First-principles data

1. Cs5Au3TeO3 (P-3m1, #164): HSE06, on r²SCAN's cells volume deformation potential aV of the HSE06 gap 0.59 eV, HSE06 gap pressure coefficient ∂Eg/∂p -42.2 meV per GPa
2. Cs2OsO4Br2 (R3m, #160): HSE06 under pressure (with r²SCAN+rVV10's cells and pressures) volume deformation potential aV of the HSE06 gap -1.05 eV, dE_g/d ln V of the lowest direct gap (HSE06) -1.22 eV
3. vacancy-ordered double perovskite Cs2TeBr6 (Fm-3m, #225): HSE06 under pressure (with r²SCAN+rVV10's cells and pressures) volume deformation potential aV of the HSE06 gap 2.43 eV, dE_g/d ln V of the lowest direct gap (HSE06) 1.44 eV
4. Tl6SnI10 (P-31c, #163): HSE06, on r²SCAN's cells volume deformation potential aV of the HSE06 gap 3.76 eV, HSE06 gap pressure coefficient ∂Eg/∂p -253.7 meV per GPa